Computed values

Crystal  Symmetry  Case  Functional  Result
La2IrGa3  Cm  193Ir Mössbauer spectrum  r2SCAN  quadrupolar splitting for Ir -1.45 mm/s; electric field gradient (EFG) Vzz at iridium nuclei -9.15 ×10²¹ V/m²; (Vxx − Vyy)/Vzz at the Ir site 0.38
MnPdAu  Cm  197Au Mössbauer spectrum  r2SCAN  quadrupolar splitting for Au -0.82 mm/s; electric field gradient (EFG) Vzz at gold nuclei -7.07 ×10²¹ V/m²; (Vxx − Vyy)/Vzz at the Au site 0.78
Ni4AuGa  C2/m  197Au Mössbauer spectrum  r2SCAN  quadrupolar splitting for Au 1.05 mm/s; electric field gradient (EFG) Vzz at gold nuclei 9.89 ×10²¹ V/m²; (Vxx − Vyy)/Vzz at the Au site 0.02
MgAu4Al3  I4/mmm  197Au Mössbauer spectrum  r2SCAN  quadrupolar splitting for Au -0.27 mm/s; electric field gradient (EFG) Vzz at gold nuclei -2.24 ×10²¹ V/m²; (Vxx − Vyy)/Vzz at the Au site 0.91
Y2Ag2Au  I4/mmm  197Au Mössbauer spectrum  r2SCAN  quadrupolar splitting for Au -0.76 mm/s; electric field gradient (EFG) Vzz at gold nuclei -7.12 ×10²¹ V/m²; (Vxx − Vyy)/Vzz at the Au site 0.00
NbIrZn2  Pmmn  193Ir Mössbauer spectrum  r2SCAN  quadrupolar splitting for Ir -2.90 mm/s; electric field gradient (EFG) Vzz at iridium nuclei -18.4 ×10²¹ V/m²; (Vxx − Vyy)/Vzz at the Ir site 0.33
AuRhTe4  C2/m  197Au Mössbauer spectrum  r²SCAN+rVV10  quadrupolar splitting for Au -2.59 mm/s; electric field gradient (EFG) Vzz at gold nuclei -24.4 ×10²¹ V/m²; (Vxx − Vyy)/Vzz at the Au site 0.06
Sr2NiIrIn4  Amm2  193Ir Mössbauer spectrum  r2SCAN  quadrupolar splitting for Ir 2.36 mm/s; electric field gradient (EFG) Vzz at iridium nuclei 15.3 ×10²¹ V/m²; (Vxx − Vyy)/Vzz at the Ir site 0.01